DFT results

cubic Cu1 Li2 Sn1 in F4̄3m by DFT-r2SCAN → theoretical density 5.32 g/cc, ΔE vs. competing phases -11 meV per atom, cohesive energy 2.91 eV atom⁻¹, electronic density of states at the Fermi level N(E_F) 0.25 per eV per atom
monoclinic Ni3 P4 in C2/m by DFT-PBE → theoretical density 5.45 g/cc, ΔE vs. competing phases 87 meV per atom, cohesive energy 4.39 eV atom⁻¹, electronic density of states at the Fermi level N(E_F) 0.35 per eV per atom
hexagonal Ba1 Mg1 O4 Si1 in P6₃ by DFT-PBE → theoretical density 3.87 g/cc, ΔE vs. competing phases 25 meV per atom, cohesive energy 5.82 eV atom⁻¹
monoclinic Ag1 Cl2 Cs1 in C2/c by DFT-r2SCAN → theoretical density 3.99 g/cc, ΔE vs. competing phases 18 meV per atom
tetragonal Ba1 O6 Pa1 Ta1 Ti1 in P4/mmm by DFT-r2SCAN → theoretical density 7.67 g/cc, ΔE vs. competing phases 82 meV per atom, cohesive energy 7.05 eV atom⁻¹
trigonal Ag7 Cr2 F9 in P3̄ by DFT-r2SCAN → theoretical density 6.39 g/cc, ΔE vs. competing phases 73 meV per atom, cohesive energy 3.67 eV atom⁻¹, electronic density of states at the Fermi level N(E_F) 0.06 per eV per atom
tetragonal Fe2 O6 Re1 in P4₂/mnm by DFT-r2SCAN → theoretical density 6.92 g/cc, ΔE vs. competing phases 59 meV per atom, cohesive energy 5.43 eV atom⁻¹
tetragonal Al1 Tc1 in P4/nmm by DFT-r2SCAN → theoretical density 7.41 g/cc, cohesive energy 5.38 eV atom⁻¹, electronic density of states at the Fermi level N(E_F) 0.164 per eV per atom
rhombohedral O6 Sr2 Ta1 Y1 in R3̄ by DFT-r2SCAN → theoretical density 6.34 g/cc, ΔE vs. competing phases 10 meV per atom, cohesive energy 6.71 eV atom⁻¹
trigonal Hg10 Te9 in P3m1 by DFT-r2SCAN → theoretical density 7.58 g/cc, ΔE vs. competing phases 19 meV per atom, cohesive energy 1.49 eV atom⁻¹, electronic density of states at the Fermi level N(E_F) 0.002 per eV per atom
tetragonal Eu1 Ge2 Ni2 in I4/mmm by DFT-PBE → theoretical density 8.00 g/cc, ΔE vs. competing phases -36 meV per atom, cohesive energy 4.38 eV atom⁻¹, electronic density of states at the Fermi level N(E_F) 0.99 per eV per atom
LiLaTe2 in R-3m by DFT-r2SCAN → theoretical density 5.18 g/cc, ΔE vs. competing phases 23 meV per atom, cohesive energy 4.12 eV atom⁻¹
monoclinic Ag1 F5 Mn1 in C2/c by DFT-r2SCAN → theoretical density 4.41 g/cc, ΔE vs. competing phases -6 meV per atom, cohesive energy 3.76 eV atom⁻¹, electronic density of states at the Fermi level N(E_F) 0.22 per eV per atom
cubic Hg1 O4 Y2 in Fd3̄m by DFT-PBE → theoretical density 6.48 g/cc, ΔE vs. competing phases 97 meV per atom, cohesive energy 5.56 eV atom⁻¹
orthorhombic Au1 Na1 Te1 in Cmcm by rev-vdW-DF2 → theoretical density 6.54 g/cc, ΔE vs. competing phases 32 meV per atom
cubic Li1 Pb1 Rh1 Zr1 in F4̄3m by DFT-r2SCAN → theoretical density 9.77 g/cc, ΔE vs. competing phases -16 meV per atom, cohesive energy 4.49 eV atom⁻¹
triclinic F5 Ga2 H2 N1 in P1 by r2SCAN+rVV10 → theoretical density 4.34 g/cc, cohesive energy 4.14 eV atom⁻¹
orthorhombic B2 Co1 Ti2 in Cmmm by DFT-r2SCAN → theoretical density 5.59 g/cc, ΔE vs. competing phases 25 meV per atom, cohesive energy 6.10 eV atom⁻¹, electronic density of states at the Fermi level N(E_F) 0.42 per eV per atom
Th2MnAl4 in Cmcm by DFT-r2SCAN → theoretical density 6.66 g/cc, ΔE vs. competing phases 28 meV per atom, cohesive energy 4.63 eV atom⁻¹, electronic density of states at the Fermi level N(E_F) 0.20 per eV per atom
tetragonal Ag2 Fe1 I4 in I4̄2m by r2SCAN+U+rVV10 → theoretical density 5.18 g/cc, ΔE vs. competing phases 30 meV per atom
K2BaPo2 in P-3m1 by DFT-r2SCAN → theoretical density 4.50 g/cc, ΔE vs. competing phases 47 meV per atom, cohesive energy 2.98 eV atom⁻¹
tetragonal Li2 Se4 W1 in I4̄2m by DFT-r2SCAN → theoretical density 4.20 g/cc, ΔE vs. competing phases 71 meV per atom, cohesive energy 3.84 eV atom⁻¹
Ba2SrV2O8 in R-3m by DFT-r2SCAN → theoretical density 4.91 g/cc, ΔE vs. competing phases 16 meV per atom, cohesive energy 6.04 eV atom⁻¹
BaLaScHfO6 in F-43m by DFT-r2SCAN → theoretical density 7.06 g/cc, ΔE vs. competing phases 115 meV per atom, cohesive energy 6.97 eV atom⁻¹
monoclinic Li2 Na1 Nb1 O4 in Pc, NM calculation by DFT-r2SCAN → theoretical density 3.20 g/cc, cohesive energy 5.27 eV atom⁻¹
rhombohedral Ir1 Mg1 O3 in R3̄ by r2SCAN+rVV10 → theoretical density 8.33 g/cc, ΔE vs. competing phases 150 meV per atom, cohesive energy 5.25 eV atom⁻¹
orthorhombic Ag1 B1 Mn2 S4 in Pmn2₁ by DFT-r2SCAN → theoretical density 3.94 g/cc, ΔE vs. competing phases 12 meV per atom, cohesive energy 4.15 eV atom⁻¹
orthorhombic Bi2 O5 Sr2 in Pnma by DFT-r2SCAN → theoretical density 6.55 g/cc, ΔE vs. competing phases -26 meV per atom, cohesive energy 4.61 eV atom⁻¹ [experimental value: Bi2 O5 Sr2 (phase not stated): density = 6.628 g/cm³ (from XRD lattice parameters)]
TlReO4 in I41/amd by DFT-r2SCAN → theoretical density 6.02 g/cc, ΔE vs. competing phases 32 meV per atom, cohesive energy 5.13 eV atom⁻¹ [experimental value: TlReO4 (phase not stated): density = 6.89 g/cm³]
huntite-type ErFe₃(BO₃)₄ in R32 by DFT-PBE → theoretical density 4.65 g/cc, ΔE vs. competing phases 61 meV per atom
MgGaSbTe in Pmm2 by r2SCAN+rVV10 → theoretical density 4.62 g/cc, ΔE vs. competing phases 39 meV per atom, cohesive energy 3.12 eV atom⁻¹
hexagonal Cr1 Se6 Ta3 in P6₃22 by DFT-PBE → theoretical density 8.77 g/cc, ΔE vs. competing phases 16 meV per atom, cohesive energy 5.18 eV atom⁻¹, electronic density of states at the Fermi level N(E_F) 0.31 per eV per atom